| crystal | space group | system | method | remark | result |
|---|---|---|---|---|---|
| non-crystalline Al2O3 with 7.2 surface OH groups per square nanometer | - | reaction [C2H5O]* + Hf(NMe2)4 → NMe2* + [C2H5O]Hf(NMe2)3 (Hf(NMe2)4 = tetrakis(dimethylamido)hafnium) at a full inhibitor layer of ethanol (bound by EtOH + OH* → C2H5O* + H2O; 5.4 per nm²), 1.11 nm² periodic slab model | r2SCAN+rVV10 | not checked against measurements; one patch of a glass that a learned potential made; the separated products may be too high; the slab has a lower form | ΔE, separated reactants → separated products 1.04 eV |
| nucleophilic cleavage by F⁻ of the Si–N bond in the Si(NH2)2F-NHSiH3 cluster model of Si3N4 in aqueous media | - | 4 extra explicit H2O, [etchant] = 1 M, associative pathway | ωB97M-V/C-PCM//B3LYP-D4 | this method missed its lab check; probably overstates the barrier, as another protonated group would leave first; ωB97M-V's Si-N barriers are far below those from measured etch rates | ΔG‡(25 °C, largest rise from reactants or any earlier minimum) 77.0 kJ mol⁻¹; lg(k/s⁻¹) per bond from Eyring theory at 25 °C and c(etchant) = 1 mol/L -0.7 |
| an isolated pair of neutral Co and Ru atoms | - | lowest electronic state found | scalar-relativistic r2SCAN | - | energy of the HOMO with the atoms 0.7 Å apart -4.40 eV; energy of the HOMO with the atoms 0.8 Å apart -4.48 eV; energy of the HOMO with the atoms 0.9 Å apart -4.54 eV; energy of the HOMO with the atoms 1 Å apart -3.64 eV; energy of the HOMO with the atoms 1.1 Å apart -3.56 eV; energy of the HOMO with the atoms 1.2 Å apart -3.45 eV |
| trigonal Ni2Al3 intermetallic | P-3m1 | substitutional Cu on the Ni site | r2SCAN meta-GGA | - | relaxation volume in a 180-site supercell 2.3 Å³; separation between the defect atom and its nearest Al neighbour 2.46 Å; Bader net charge of the copper atom forming the defect -2.04 e |
| hexagonal AlB2 (aluminum diboride) | P6/mmm | - | HSE06 hybrid DFT | not checked against measurements | ρ₀λ product along a (constant mean free path approximation) 11.0 ×10⁻¹⁶ Ω m²; resistivity–mean free path product for transport along c, constant-λ approximation 6.95 ×10⁻¹⁶ Ω m²; direction-averaged ρ₀λ product (constant mean free path approximation) 9.21 ×10⁻¹⁶ Ω m² |
| otherwise H-terminated Si(001)-(2×1) | - | reaction SiH2I2(g) → SiH2I* + I* (dissociative adsorption) at the two atoms of one dimer (bare Si and bare Si), 2.36 nm² simulation cell | r2SCAN+rVV10 | - | ZPE(adsorbed state before reaction) − ZPE(separated reactants) 0.01 eV; zero-point energy correction to the reaction energy from the separated reactants to the product 0.03 eV |
| amorphous In-Ga-Zn-O (In:Ga:Zn = 5:1:6) | - | 9 O atoms (those within 4 Å of the defect) at an O vacancy (charge +2; the missing O was bonded to 1 In, 1 Ga and 1 Zn; nearest metals Zn at 2.4 Å, Ga at 2.7 Å, In at 2.8 Å, Zn at 3.2 Å and Zn at 3.3 Å) | r2SCAN meta-GGA | not checked against measurements; a learned potential made the glass; without the cell's charged background, about 0.2 eV higher per unit of positive charge | average initial-state O 1s core-level binding energy shift relative to the same atoms in the defect-free structure -0.19 eV |
| clean NiSi(010) (Pnma setting, b the shortest axis) | - | surface Si atom (bonded to 4 Ni and Si; level with the surface's top heavy atom; one of 4 alike) | r2SCAN ΔSCF on r2SCAN+rVV10 geometries | its lab check passed, but had no case like this; the thin slab distorts; the surface is metastable, as it has a lower form | Si 2p3/2 BE (vs. EF, one-point calibration to experiment) 98.99 eV; XPS chemical shift of Si 2p3/2 from the substrate component -0.58 eV; Si 2p3/2 BE shift from the substrate line (initial-state part only) -0.18 eV; Si 2p3/2 final-state shift vs. the substrate line -0.40 eV |
| acetic acid adsorbed on bare GaN(10-10) | - | coverage 1.01 per nm², intact | r2SCAN+rVV10 | not checked against measurements; at best metastable, as a reacted form is lower in r2SCAN+rVV10 | ΔE_ads (negative means binding) -1.63 eV |
| gaseous SiCl3(OMe) | - | name: trichloro(methoxy)silane | binary-encounter-Bethe (BEB) theory on Hartree-Fock orbitals with an ωB97M-V threshold | not checked against measurements | electron-impact ionisation rate coefficient for Maxwellian electrons at kT = 2 eV 1.6e-16 m³/s; electron-impact ionisation rate coefficient for Maxwellian electrons at kT = 3 eV 1.8e-15 m³/s; electron-impact ionisation rate coefficient for Maxwellian electrons at kT = 5 eV 1.5e-14 m³/s; electron-impact ionisation rate coefficient for Maxwellian electrons at kT = 10 eV 9.2e-14 m³/s |
| pristine Cu(111) | - | reaction HfCp(NMe2)3 → C11H22HfN3* + H* (by C-H scission; HfCp(NMe2)3 = (cyclopentadienyl)tris(dimethylamido)hafnium) at a full inhibitor layer of trichloro(propyl)silane (bound by Si(nPr)Cl3 → SiC3H7Cl2* + Cl*; 2.0 per nm²), 1.48 nm² periodic slab model | r2SCAN+rVV10 | the inhibitors move aside, over an unknown barrier | Bader charge of the reacting Cu atom at the transition state 0.07 e; Bader charge of the reacting C atom at the transition state 0.61 e; Bader charge of the reacting H atom at the transition state -0.23 e |
| isolated slab with 6 metal-atom layers built from bulk ferroelectric Pca21 HfO2 in the (001) orientation | - | polar axis: c, cell area: 26 Å², adsorbed H2O: 1 per face, H⁺ moved from positive to negative face: 1 | one-shot HSE06 on r2SCAN+rVV10 orbitals and geometries | not checked against measurements; rough, as the bare film leaves this phase | H2O adsorption energy per cell relative to the bare film (negative = favorable) -2.121 eV |
| rutile magnesium fluoride | - | substitutional Ge on the Mg site | HSE06 hybrid DFT | the host's gap may be too narrow | (0/+2) CTL above the VBM 4.52 eV; (0/+2) CTL below the CBM 4.95 eV; (-1/0) CTL above the VBM 8.92 eV; (-1/0) CTL below the CBM 0.55 eV |
| AlN (wurtzite), La content 25% of all cation sites, adjacent basal planes filled in turn by La | - | Al36La12N48 periodic cell, no epitaxial constraint, relaxed lattice | r2SCAN meta-GGA | not checked against measurements | a 3.269 Å; c-axis lattice parameter 5.481 Å |
| *SiCl3CH2CHCH2 → *SiCl2CH2CHCH2 + *Cl on CoSi2(111) (Si-terminated) | - | - | harmonic transition-state theory on optB88-vdW//rev-vdW-DF2 | the same calculation in rev-vdW-DF2 missed its lab check on barriers | log₁₀ of the forward rate constant kf (s⁻¹) at 200 °C 1.7; log₁₀ of the forward rate constant kf (s⁻¹) at 300 °C 3.6; log₁₀ of the forward rate constant kf (s⁻¹) at 400 °C 4.9; log10 of the reverse reaction rate per site in s⁻¹ at unit coverages and 300 °C -2.3; log10 of the reactive sticking coefficient at 300 °C -9.7 |
| melt-quenched amorphous InGaZnO4 (quench rate 270 K/ps) | - | nearest metal to an H on metal at interstitial H (charge -1) | r2SCAN ΔSCF | not checked against measurements; a learned potential made the glass; some sites include a lasting rearrangement of the glass; most sites probably have a lower form | Ga 2p XPS BE shift variability between sites where the probed atom is Ga (1 SD, n = 12) 0.22 eV; In 3d XPS BE shift variability between sites where the probed atom is In (1 SD, n = 6) 0.31 eV |